Compound  Symmetry  System  Theory  Remark  Result
CoSi (cobalt monosilicide)  No. 198  freestanding (100) thin film (t = 1.1 nm), 20 at. layers, each face Co/Si-term. and cut 0.87 Å above next Co/Si layer, ordered F(ads) on top face, 5.2 at./nm², T = 300 K, I ∥ higher-conductance in-plane <100>  PBEsol on rescaled r2SCAN geometries  not checked against measurements; functionals differ widely on its moments  ballistic electrical conductance per unit width with a rigid -0.2 eV shift of the Fermi level 4.61 G₀/nm; ballistic electrical conductance per unit width with a rigid -0.1 eV shift of the Fermi level 3.29 G₀/nm; ballistic electrical conductance per unit width with a rigid +0.1 eV shift of the Fermi level 4.33 G₀/nm; ballistic electrical conductance per unit width with a rigid +0.2 eV shift of the Fermi level 3.89 G₀/nm
low-density non-crystalline InGaZnO₄ (mass density 5.53 g/cm³)  -  O atom (bonded to 2 In and 2 Ga; 3.97 Å from the defect) at interstitial H (charge +1; as a hydroxyl; nearest metals Ga at 2.3 Å, In at 2.8 Å, In at 2.9 Å, In at 3.2 Å and In at 3.3 Å)  r2SCAN meta-GGA  such values missed their lab check; a learned potential made the glass  C_Q (e²qQ/h) of ¹⁷O 3.88 MHz; asymmetry parameter η of the electric field gradient tensor 0.51
gaseous (tert-butylimido)tris(diethylamido)tantalum (Ta(NtBu)(NEt2)3)  -  N atom (bonded to 2 C and Ta; one of 3 alike), molecule in isolation  r2SCAN ΔSCF on r2SCAN+rVV10 geometries  its lab check passed, but lacked some of these elements  N 1s core-electron binding energy (CEBE) relative to vacuum after calibration to a single measured line 402.80 eV; N 1s chemical shift referenced to the nitrogen atom bonded to 3 H in the free NH₃ molecule -2.72 eV; initial-state part of BE(N 1s) − BE(1s of N bonded to 3 H in NH₃ gas) -0.19 eV; final-state relaxation contribution to the N 1s chemical shift from nitrogen bonded to 3 hydrogen atoms in the free NH₃ molecule -2.53 eV
an isolated pair of neutral Ti and Fe atoms  -  lowest electronic state found, the interaction energy over the bare nuclei's repulsion  scalar-relativistic r2SCAN  not checked against measurements  screening function χ at an internuclear separation of 0.5 Å 0.0635; screening function χ at an internuclear separation of 0.6 Å 0.0385; screening function χ at an internuclear separation of 0.7 Å 0.0235
sinoite (disilicon dinitride oxide)  -  oxygen divacancy, charge +1, spin 1/2, about Cs symmetry, nucleus: Si with 1 O at 1.63 Å and 3 N at 1.71 to 1.76 Å, 2.94 Å from the atom with the most spin, mean of 2 alike  PBEsol on HSE06 geometries  this charge is never the stable one; the isotropic part lacks core polarization  isotropic part of the ²⁹Si hyperfine tensor -5.57 MHz; ²⁹Si anisotropic hyperfine parameter b (with A∥ = a + 2b) -0.60 MHz
H₂ adsorbed on the Mo(111) surface  -  -  rev-vdW-DF2  -  d_min(H–Mo), adsorbate H to surface Mo 1.97 angstrom; intra-adsorbate H–H bond length 0.85 angstrom
MeOH adsorbed on bare α-quartz SiO2(0001), closed by siloxane bridges  -  coverage 0.70 per nm², intact  HSE06-D3//r2SCAN+rVV10  not checked against measurements  adsorption energy E_ads (negative = exothermic) -0.27 eV
gaseous Co(CO)(NO)(PF3)  -  name: carbonyl(nitrosyl)(trifluorophosphine)cobalt  r2SCAN-D4//ωB97X-D3(BJ)  not checked against measurements; an electronic state is unsure  VDE (anion) 2.56 eV